## H-capped silicon (100)-(2×1) surface, one H on each atom of the dimers, reaction Si-H* + MoOF4 → Si-(MoOF4·H)*, in-plane cell area 1.18 nm²
r2SCAN+rVV10 results
remark: not checked against measurements
reaction energy (from the separated reactants to the adsorbed products): 0.03 eV

## the reaction SiCl* → Cl* + Si* on Mo(321)
rev-vdW-DF2 results
remark: not checked against measurements
reaction energy (each species adsorbed separately): -1.40 eV

## reaction PtCl2(CO)2* + Si* → PtCl(CO)2* + SiCl* on Si-terminated PtSi(011) (axes b < a < c)
RPBE//rev-vdW-DF2 results
remark: this method puts whole depositions too far uphill; a pose with a barely broken bond is lower; a bond is so stretched that an adsorbate may be little more than its pieces
reaction energy (each species adsorbed separately): -1.36 eV

## the reaction CH3CH2I* → CH3CHI* + H* on Ru(0001)
optB88-vdW//rev-vdW-DF2 results
remark: not checked against measurements
reaction energy (each species adsorbed separately): 1.64 eV

## amorphous SiO2 with a methylated surface, used as a model of SiOCH, having 2.8 Si-CH3 and 1.4 OH per square nanometer, reaction O-H* + HfCp2Me2 → O-Hf(C5H5)Me2* + CpH (HfCp2Me2 = bis(cyclopentadienyl)dimethylhafnium), in-plane cell area 1.45 nm²
optB88-vdW//r2SCAN+rVV10 results
remark: not checked against measurements; one patch of a glass that a learned potential made; the slab may have a lower form
reaction energy (from the separated reactants to the adsorbed products): -1.22 eV
reaction energy (from the separated reactants to the separated products): -0.62 eV
desorption energy of the gaseous product: 0.60 eV

## splitting of chemisorbed RuF4 into adsorbed RuF3 and a fluorine adatom on Al-terminated RuAl(100)
RPBE//rev-vdW-DF2 results
remark: this method puts whole depositions too far uphill
reaction energy (each species adsorbed separately): -0.15 eV

## splitting of chemisorbed AlBr2Cl into adsorbed AlBr2 and a chlorine adatom on Al-terminated Al3Ta(110)
r2SCAN+rVV10//rev-vdW-DF2 results
remark: this method puts whole depositions too far uphill
reaction energy (each species adsorbed separately): 0.48 eV

## reaction RhCp(CO)* → Rh(Cp)* + CO* on Rh(211)
optB88-vdW//rev-vdW-DF2 results
remark: this method puts whole depositions too far uphill
reaction energy (each species adsorbed separately): -0.15 eV

## Al(CH3)2* → Al(CH3)* + CH3* on Al/Sc-terminated Al3Sc(111)
r2SCAN+rVV10//rev-vdW-DF2 results
remark: this method puts whole depositions too far uphill
reaction energy (each species adsorbed separately): -0.02 eV

## Cu2O(100) with 5.6 bridging OH per nm² (a model of copper's native oxide), reaction O-H* + Hf(OtBu)4 → O-Hf(OtBu)3* + tBuOH (Hf(OtBu)4 = tetrakis(tert-butoxo)hafnium), 1.43 nm² cell
optB88-vdW//r2SCAN+rVV10 results
remark: not checked against measurements
reaction energy (from the separated reactants to the adsorbed products): -1.92 eV
reaction energy (from the separated reactants to the separated products): -1.07 eV
reaction energy (from the separated reactants to the separated products, with the surface annealed): -1.28 eV
desorption energy of the gaseous product: 0.85 eV

## amorphous carbon-doped silicon oxide (SiCOH) with a methyl/Si molar ratio of two thirds (represented by Si27C18O45H54), reaction Si-CH3 + H2O → Si-OH + CH4 of one molecule with one Si-CH3 bond, one bond selected for low E_product, r = 1.84 Å, θ(Si–C–X) = 107°/112°/113°, nearest neighbors of attacked Si: 3 O and 1 C, of leaving C: 3 H and 1 Si
PBE0-D3(BJ) on r2SCAN+rVV10 geometries results
remark: the same calculation in r2SCAN+rVV10 missed its lab check on reaction energies; the glass is a bond-switching model
reaction energy (from the free gas and the empty glass, with the by-product removed to the gas, negative if favourable): -1.23 eV

## the reaction CH3CH2CH2CH* → CH3CH2CH2C* + H* on Al/Ir-terminated IrAl(110)
RPBE//rev-vdW-DF2 results
remark: not checked against measurements
reaction energy (each species adsorbed separately): -0.51 eV

## reaction Ni(dmap)* → Ni* + dmap* on Al/Ni-terminated NiAl(110), dmap: 1-dimethylamino-2-propoxide
r2SCAN+rVV10//rev-vdW-DF2 results
remark: this method puts whole depositions too far uphill
reaction energy (each species adsorbed separately): 0.64 eV

## H-covered Si(001)-2×1, reaction SnCl4(g) + H* → SnCl3* + HCl(g) (exchange with a surface group; the two bonds swap partners) at a surface Ge atom next to Ge, in-plane supercell area 2.36 nm²
HSE06-D3(BJ)//r2SCAN+rVV10 results
remark: not checked against measurements; other bonds change too
reaction energy (from the separated reactants to the separated products): -0.80 eV
reaction energy (from the separated reactants to the adsorbed products, before desorption): -1.08 eV
desorption energy of the gaseous product: 0.28 eV

## amorphous Al2O3 with 7.2×10¹⁴ OH/cm², reaction C8H17S* + H* → OctSH at a full inhibitor layer of 1-octanethiol (bound by OctSH + OH* → C8H17S* + H2O; 4.5 per nm²), in-plane cell area 1.11 nm²
optB88-vdW//r2SCAN+rVV10 results
remark: r2SCAN+rVV10 missed its lab check on layers' densities and losses; one patch of a glass that a learned potential made; the slab has a lower form
reaction energy (to the adsorbed products): 0.64 eV
reaction energy (to the separated products): 2.25 eV
desorption energy of the gaseous product: 1.61 eV

## Si28B6P4O75 model of BPSG with three B and two P for every 14 Si, reaction B-O + HF → B-F + H-O of one molecule with one B-O bond, mean from a sample of 3 typical bonds
r2SCAN on r2SCAN+rVV10 geometries results
remark: the same calculation in r2SCAN+rVV10 missed its lab check on reaction energies; the glass is a bond-switching model; at some sites the attacked bond doesn't fully break
reaction energy (from the free gas and the empty glass, negative if favourable): -0.21 eV